Simulation summary

compound & case & functional & remark & electrostatic potential difference across the stack at a hole concentration of 3×10¹³ cm⁻² [mV] & electrostatic potential difference across the stack at a hole concentration of 1×10¹³ cm⁻² [mV] & electrostatic potential difference across the stack at a hole concentration of 0.3×10¹³ cm⁻² [mV] & electrostatic potential jump in the absence of free carriers [mV] & electrostatic potential jump at a sheet electron density of 0.3×10¹³ cm⁻² [mV] & electrostatic potential jump at a sheet electron density of 1×10¹³ cm⁻² [mV] \\
\hline
AbC AcB-stacked antiparallel bilayer SnS$_{2}$ & site order bottom to top, uppercase = anion, symmetric double-gate doping, T$_{el}$ = 300 K, fixed ions, ΔV = V$_{vac}$(top) − V$_{vac}$(bottom), each extrapolated to the midplane of the outermost atoms & r2SCAN+rVV10 & this method missed its lab check & 1.0 & 2.8 & 5.1 & 7.2 & 0.9 & -9.0 \\